Calculated properties

Within r2SCAN+rVV10, the reaction Ru(tmm)(CO)3 → C7H5O3Ru* + H* (by C-H scission; Ru(tmm)(CO)3 = tricarbonyl(trimethylenemethane)ruthenium) at a full inhibitor layer of pyridine (bound by pyridine → pyridine*; 2.5 per nm²) on clean Ru(0001) (1.57 nm² surface unit cell) (remark: an unconfirmed saddle; the inhibitors move aside, over an unknown barrier) is found to have a Bader net atomic charge of the reacting Ru at the saddle point of 0.13 e, a Bader net atomic charge of the reacting C at the saddle point of -0.39 e and a Bader net atomic charge of the reacting H at the saddle point of -0.04 e.